HSE06 ΔSCF on r2SCAN+rVV10 geometries run on bare monoclinic HfO2(-111), surface O atom (bonded to H and 2 Hf; 0.1 Å above the adsorbate-free surface's top heavy atom) beside reacted CF3COOH (split into C2F3O2 (on Hf) and H (on O)), coverage 0.76 per nm² (remark: its lab check passed, but had no case like this; other products may be lower) finished: O 1s core ionization energy (relative to the vacuum level of the surface with no adsorbate, calibrated using one experimental peak) = 537.15 eV, O 1s relative binding energy (substrate line set to zero) = 1.67 eV